Simulation summary

Hg at the Cu position (HgCu) in copper indium telluride (I-42d, no. 122) (1/10 substitution) was studied in hybrid DFT (HSE06) (remark: doubtful), where its energy of substitution equals 1.05 eV.
Si at the Ga position (SiGa) (site 1 of 3) in FeGa (R-3m, no. 166) (1/13 substitution) was studied in N12, where its DOS within ~0.4 eV of E_F equals 0.810 states/eV per atom, its spin polarization around the Fermi energy equals -33.64 %, its total spin magnetic moment of the cell equals 23.48 Bohr magnetons and its maximum local spin moment equals 2.054 Bohr magnetons.
Li at the Pd position (LiPd) (site 2 of 2) in CoPd3 (I4/mmm, no. 139) (1/24 substitution) was studied in DFT (r2SCAN), where its a equals 3.831 Å, its c equals 7.734 Å, its mean dopant–neighbour distance over the 12 closest atoms equals 2.691 Å and its change in cell volume per atom equals -0.130 %.
Au at the Pd position (AuPd) in Mg2YPd (Cmcm, no. 63) (1/6 substitution) was studied in DFT (r2SCAN), where its energy of substitution equals -0.05 eV.